Simulation summary

crystal & symmetry & case & functional & remark & result \\
\hline
A15 SnNb$_3$ & Pm-3n & -1% biaxial strain parallel to (110) & r²SCAN & doubtful: the cells may differ in a second way, such as a distortion that only some of them made, so their differences needn't come from the stated change & density of states N(E) averaged over approximately E$_F$ ± 0.2 eV 1.253 states/eV per atom \\
Bi$_2$PrZn$_3$ & P-3m1 & - & HSE & - & density of states N(E) averaged over approximately E$_F$ ± 0.2 eV 0.341 states/eV per atom; spin polarisation near the Fermi level 8.93 %; largest single-site spin moment (m$_{max}$) 1.942 μ_B \\
Hf$_3$Y$_4$ & I4/mmm & +3% biaxial strain parallel to (001) & HSE & doubtful: the average over energy may be far from the value at the Fermi level itself, and can even change the other way & density of states N(E) averaged over approximately E$_F$ ± 0.2 eV 1.223 states/eV per atom \\
InAu$_4$ & I4/m & - & r²SCAN & - & density of states N(E) averaged over approximately E$_F$ ± 0.2 eV 0.279 states/eV per atom \\
Ni$_3$Pt$_2$Fe$_3$Mn$_2$ & P4/mmm & - & N12 & not the ground state & density of states N(E) averaged over approximately E$_F$ ± 0.2 eV 0.956 states/eV per atom; spin polarisation near the Fermi level -39.68 %; largest single-site spin moment (m$_{max}$) 3.259 μ_B \\
Sn2Cd3Se3Te2 & R-3m & on the lattice of Sn2Ge3Se3Te2 & r²SCAN & - & density of states N(E) averaged over approximately E$_F$ ± 0.2 eV 0.149 states/eV per atom \\
AuGeSb & F-43m & - & r²SCAN & - & density of states N(E) averaged over approximately E$_F$ ± 0.2 eV 0.251 states/eV per atom; ⟨v$_F$⟩ 7.705 10⁵ m/s; G$_H$ 16.37 GPa; Young's modulus E in the Hill approximation 46.16 GPa; single-crystal elastic constant C11 118.5 GPa; single-crystal elastic constant C12 69.18 GPa \\
Ga$_2$Ti$_5$N$_3$ & R-3m & - & WC & - & density of states N(E) averaged over approximately E$_F$ ± 0.2 eV 0.521 states/eV per atom \\